{"compound": "H2S adsorbed on the clean Co(0001) surface", "system": "associative (non-dissociative) adsorption at 1.19 nm⁻²", "method": "vdW-DF2", "remark": "at best metastable, as a reacted form is lower in r2SCAN+rVV10", "shortest bond from adsorbate S to surface Co [Å]": 2.45}
{"compound": "BuSH adsorbed on bare CoSi2(111), ending in a Si-Co-Si trilayer", "system": "associative (non-dissociative) adsorption at 0.91 nm⁻²", "method": "rev-vdW-DF2", "shortest bond from adsorbate S to surface Co [Å]": 2.27}